DFT results

Pd3Pt7Cu2 (P2/m) by r2SCAN -> N(EF) 1.27 per eV per atom